Computed values

Compound  Space group  System  Theory  Remark  Three-axis average of the transverse orbital MR at a field-mean free path product of 100 T nm [%]  Three-axis average of the transverse orbital MR at a field-mean free path product of 1000 T nm [%]  Ordinary (orbital) longitudinal magnetoresistance averaged over three axes at a field–mean-free-path product of 100 T nm [%]  Ordinary (orbital) longitudinal magnetoresistance averaged over three axes at a field–mean-free-path product of 1000 T nm [%]
Ni4La3Si4  #71  r2SCAN-relaxed structure, a < b < c  LAK + Boltzmann transport with a constant mean free path  not checked against measurements  2.8  65  0.94  15